First-principles data

Calculations on SnGeTe2 in R3m with r2SCAN+rVV10 yield a mean atomic volume of 29.5 Å^3/atom.
Calculations on the (001) surface of Ba2Nb4O7 in I4/mmm with DFT (PBEsol) yield a specific surface energy of 0.59 J/m2.
Calculations on LiCaAs in P4/nmm with r2SCAN+rVV10 yield a computed band gap of 1.35 eV.
With r2SCAN meta-GGA, we obtain for Na2PbSn(SO4)3 in P213 a ΔE$_f$ of -1.67 eV/atom.
With r2SCAN meta-GGA, we obtain for TlGa$_5$(OH)$_6$F$_{12}$ in P$\bar{1}$ a shear modulus G of 45 GPa and an E of 105 GPa.
With r2SCAN meta-GGA, we obtain for a neutral oxygen-site vacancy in Pb$_3$CdRu$_4$O$_{14}$ in R$\bar{3}$m a change in net spin moment caused by a single vacancy of 0.16 μB.
With r2SCAN meta-GGA, we obtain for TiTa2N5 in Cmcm a shear modulus G of 72 GPa and an E of 196 GPa.
Calculations on BaNb$_2$O$_6$ (barium metaniobate) in P$\bar{3}$ with r2SCAN meta-GGA yield a magnetization M of 0.00 μB/atom.